DFT-PBE predicts that RuIrSi$_{4}$ (space group #123) has a formation energy of -0.36 eV/atom.

DFT-PBEsol gives an ultrathin sheet of Hf$_{2}$ZrS$_{6}$ (+2% in-plane biaxial strain) an ionization energy of 6.46 eV.

PET-MAD-S 1.6 (machine-learned potential) gives GaAl4P5 (space group I-4m2) (-0.5% biaxial strain in the (001) plane) an energy relative to the unstrained cell of 0.406 meV/atom and a mean in-plane stress, positive in tension of -0.638 GPa.

DFT-PBEsol gives LiPbSi (space group #194) (in the unit cell of LiPbGe) a lowest optical phonon at the zone centre (negative if imaginary) of 33.44 cm⁻¹.